DFT results

reaction Ti(N(CH3)2)2Cl2* → Ti(N(CH3)2)2Cl* + Cl* on Si-terminated C54-TiSi2(111) precovered with 8.8 Si per nm², in-plane cell area 1.36 nm² / optB88-vdW//rev-vdW-DF2 (remark: the same calculation in rev-vdW-DF2 missed its lab check on clean surfaces' barriers; DFT didn't follow the whole path; it binds differently on the clean surface) / TS energy shift, covered minus clean surface, gas-referenced: 0.48 eV
the reaction CH3CH(CH3)OH* → CH3CH(CH3)O* + H* on Mo(110) precovered with 10.7 CO per nm², 1.12 nm² cell / rev-vdW-DF2 (remark: this method missed its lab check on clean surfaces' barriers; it binds differently on the clean surface) / TS energy shift, covered minus clean surface, gas-referenced: 1.36 eV
the reaction CH3OH* → CH2OH* + H* on Ru(0001) precovered with 0.6 cymene per nm², 1.59 nm² cell, cymene: p-cymene / RPBE//rev-vdW-DF2 (remark: the clean surface's cell may differ in width) / TS energy shift, covered minus clean surface, gas-referenced: 0.11 eV
reaction Rh(CH2CHCH2)3* + H* → Rh(CH2CHCH2)2* + CH3CHCH2* on Rh(211) precovered with 11.2 H per nm², in-plane cell area 1.78 nm² / optB88-vdW//rev-vdW-DF2 (remark: the same calculation in rev-vdW-DF2 missed its lab check on clean surfaces' barriers; a lower path, on which other bonds change too, may exist; the clean surface's value is doubtful; the barrier may be too low, as DFT didn't follow the whole path; the clean surface's cell may differ in width; it binds differently on the clean surface) / TS energy shift, covered minus clean surface, gas-referenced: 1.38 eV
reaction Ir(EtCp)(cod)* + O* → Ir(cyclo[CCH2CH2CHCHCH2CH2CH])(EtCp)* + OH* on Ir(111) precovered with 5.0 O per nm², 1.61 nm² cell, cod: 1,5-cyclooctadiene / optB88-vdW//rev-vdW-DF2 (remark: the same calculation in rev-vdW-DF2 missed its lab check on clean surfaces' barriers; a lower path, on which other bonds change too, may exist; only an estimate, as no saddle converged; the clean surface's cell may differ in width) / TS energy shift, covered minus clean surface, gas-referenced: 0.09 eV
SiHCl3* → SiCl3* + H* step on RhSi(011) with Si termination, MnP prototype, axes b < a < c, and 7.6 Cl per nm² preadsorbed, in-plane cell area 1.58 nm² / r²SCAN+rVV10//rev-vdW-DF2 (remark: the same calculation in rev-vdW-DF2 missed its lab check on clean surfaces' barriers; the layer rearranges into a higher form than its reference, and a lower one may exist; it binds differently on the clean surface) / TS energy shift, covered minus clean surface, gas-referenced: 1.13 eV
decomposition Si3H8* → SiH3SiH2* + SiH3* at 0.6 iPr-dad nm⁻² precoverage on Ni/Si-terminated NiSi(111), 1.54 nm² cell, iPr-dad: 1,4-diisopropyl-1,4-diazabutadiene / rev-vdW-DF2 (remark: this method missed its lab check on clean surfaces' barriers; a lower path, on which other bonds change too, may exist; the clean surface's value is doubtful; the clean surface's cell may differ in width) / TS energy shift, covered minus clean surface, gas-referenced: -0.09 eV